Calculations on Zn3FeS4 in I-42m, No. 121 with BLYP yield a net spin moment of 0.50 μB per atom.